Computed values

When MoO$_6$W [No. 11] is calculated with rev-vdW-DF2, the volume is 12.7 Å³/atom. When GeSb$_7$Zr$_4$ [No. 6] ((001)-plane biaxial strain: +1.6%, cell clamped out of plane) is calculated with GGA-PBEsol, the computed band gap is 0.00 eV. We ran GGA-PBE on Ga4NP2Sb [P-4m2] and found that its volume is 20.2 Å³/atom. We ran GGA-PBE on O$_6$Pb$_2$SnTi [No. 99] and found that its hole mass (harmonic mean over directions) is 0.644 m_e. When half-Heusler BiDyPt (ε$_{biax}$ = -1.5% in the (001) plane) is calculated with r²SCAN (remark: doubtful: the cells may be in different spin or electronic states, so their differences needn't come from the stated change), the density of states within about 0.2 eV of the Fermi level is 1.735 states/eV per atom, the mean Fermi velocity is 0.878 10⁵ m/s, the spin polarisation near the Fermi level is -88.38 % and the largest spin moment on one atom is 4.658 μB. When alpha-arsenic is calculated with r2SCAN+D3(BJ), the energy relative to the Pm-3m structure is -119.0 meV/atom. We ran LDA on Ga2NSb [P-4m2] and found that its mean Fermi velocity is 6.249 10⁵ m/s. When MoS$_4$W [No. 187] (-1.2% [11$\bar{2}$0] uniaxial strain) is calculated with PBE+D3(BJ), the volume is 17.2 Å³/atom. We ran r²SCAN on 4H-germanium carbide and found that its computed smallest direct gap is 3.463 eV. We ran GFN1-xTB (tight binding) on NbS$_4$Ti [No. 187] and found that its lowest optical phonon at the zone centre (negative if imaginary) is -33.75 cm⁻¹. We ran r²SCAN on CaPb$_2$ [No. 194] and found that its density of states within about 0.2 eV of the Fermi level is 0.377 states/eV per atom. We ran GGA-PBE on CuIn$_4$ [No. 139] and found that its lattice constant a is 3.303 Å, its lattice constant c is 21.62 Å, its density is 7.358 g/cm³ and its mean distance to the nearest neighbour is 3.047 Å.